Simulation summary

Ge diffusion in bulk hcp Ru was studied in RPBE (remark: the same calculation in r2SCAN missed its lab check), where its migration barrier of the pair of substitutional Ge and a vacancy on Ru sites equals 1.91 eV.